Calculated properties

rhombohedral Sn2Si4CGe5 (R3), Sb_Sn defect (next to 4 Ge), 12.5% Sb doping | r2SCAN | electronic density of states near the Fermi level (within about 0.4 eV): 0.172 states/eV per atom
MnRh4NiGa2 (P4/mmm) | PBEsol | electronic density of states near the Fermi level (within about 0.4 eV): 0.814 states/eV per atom | DOS spin polarization near EF: -0.72 % | highest spin moment of any atom: 3.484 μ_B